First-principles data

1. zinc-blende SiGe in #216, Au atom occupying a Si lattice site, an ordered alloy, charge 0, spin 1/2, about Cs symmetry, nucleus: Si with 4 Ge at 2.40 to 2.42 Å, 4.5 Å from the atom with the most spin, mean of 2 alike: DD-PBE0 on HSE06 geometries (remark: not the lowest state that a search found; the ground state is unsure; sensitive to the k-mesh; the isotropic part lacks core polarization) isotropic ²⁹Si hyperfine coupling a -9.44 MHz, axial ²⁹Si hyperfine coupling b (A∥ = a + 2b) -2.04 MHz
2. 4H-SiC, S atom occupying a C lattice site, 4H polytype, charge +1, spin 1/2, on the hexagonal site of C, about Cs symmetry, nucleus: Si with 4 C at 1.88 to 1.90 Å, 2.72 Å from the atom with the most spin: DD-PBE0 on HSE06 geometries (remark: the isotropic part lacks core polarization) isotropic ²⁹Si hyperfine coupling a 4.25 MHz, axial ²⁹Si hyperfine coupling b (A∥ = a + 2b) -2.11 MHz
3. diamond cubic Si in #227, Li at an interstitial site paired with an Au substitutional, charge 0, spin 1, about C3v symmetry, nucleus: Si with 4 Si at 2.36 Å, 5.95 Å from the atom with the most spin, mean of 6 alike: DD-PBE0 on HSE06 geometries (remark: the ground state is unsure; the isotropic part lacks core polarization) isotropic ²⁹Si hyperfine coupling a -10.4 MHz, axial ²⁹Si hyperfine coupling b (A∥ = a + 2b) -2.19 MHz
4. beta-Si₃N₄, Mg atom occupying a Si lattice site paired with a B atom occupying a Si lattice site, charge 0, spin 1/2, about C1 symmetry, nucleus: Si with 4 N at 1.63 to 2.03 Å, 2.74 Å from the atom with the most spin: PBEsol on HSE06 geometries (remark: the isotropic part lacks core polarization) isotropic ²⁹Si hyperfine coupling a -18.5 MHz, axial ²⁹Si hyperfine coupling b (A∥ = a + 2b) -5.13 MHz
5. bixbyite In₂O₃ in #206, Si atom occupying an In lattice site paired with a Mo atom occupying an In lattice site, charge +2, spin 1, on the In site with 6 O at a mean 2.19 Å and the In site with 6 O at a mean 2.19 Å, about C1 symmetry, nucleus: Si with 4 O at 1.68 to 1.70 Å, part of the defect, 3.38 Å from the atom with the most spin: r²SCAN on HSE06 geometries (remark: the isotropic part lacks core polarization) isotropic ²⁹Si hyperfine coupling a -2.46 MHz, axial ²⁹Si hyperfine coupling b (A∥ = a + 2b) -0.40 MHz
6. quartz (SiO₂) in #154, vacancy on the Si sublattice paired with a S atom occupying an O lattice site, charge +1, spin 1/2, about C1 symmetry, nucleus: Si with 4 O at 1.59 to 1.64 Å, 2.99 Å from the atom with the most spin: DFT-HSE06 (remark: this charge is never the stable one; the isotropic part lacks core polarization) isotropic ²⁹Si hyperfine coupling a 14.9 MHz, axial ²⁹Si hyperfine coupling b (A∥ = a + 2b) -1.54 MHz
7. HfSiO4 in I41/amd, Ni on Hf's site, charge -2, spin 1, about C2v symmetry, nucleus: Si with 4 O at 1.61 to 1.64 Å, 3.45 Å from the atom with the most spin, mean of 2 alike: DFT-HSE06 (remark: the isotropic part lacks core polarization) isotropic ²⁹Si hyperfine coupling a -2.95 MHz, axial ²⁹Si hyperfine coupling b (A∥ = a + 2b) -0.55 MHz
8. monoclinic HfO₂, Cu at an interstitial site paired with a Si atom occupying a Hf lattice site, charge 0, spin 1/2, about C1 symmetry, nucleus: Si with 3 O at 1.64 to 1.67 Å, 1 Cu at 2.16 Å and 1 Hf at 2.85 Å, part of the defect, 2.16 Å from the atom with the most spin: r²SCAN on HSE06 geometries (remark: the isotropic part lacks core polarization) isotropic ²⁹Si hyperfine coupling a -765 MHz, axial ²⁹Si hyperfine coupling b (A∥ = a + 2b) -33.0 MHz
9. Si₂N₂O in #36, Sc atom occupying a Si lattice site, charge +1, spin 1, about C1 symmetry, nucleus: Si with 1 O at 1.59 Å and 3 N at 1.70 to 1.73 Å, 4.38 Å from the atom with the most spin: PBEsol on HSE06 geometries (remark: the isotropic part lacks core polarization) isotropic ²⁹Si hyperfine coupling a 9.05 MHz, axial ²⁹Si hyperfine coupling b (A∥ = a + 2b) -0.13 MHz